{"formula": "α-cristobalite SiO2(101) with 4.9 × 10¹⁴ F atoms per cm²", "case": "ligand transfer F* + SiBr(CH3)3 → Br* + SiF(CH3)3, which hands Br to a top Si atom (originally bonded to 3 O and 1 F), 1.63 nm² cell", "xc": "RPBE//r2SCAN+rVV10", "remark": "r2SCAN+rVV10 missed its lab check on barriers", "ΔE‡ relative to the adsorbed state [eV]": 2.08, "transition-state energy relative to the separated reactants [eV]": 2.34, "reverse activation energy from the adsorbed products [eV]": 1.91, "largest cumulative energy rise from any state to a later one on the reaction and desorption pathway [eV]": 2.34}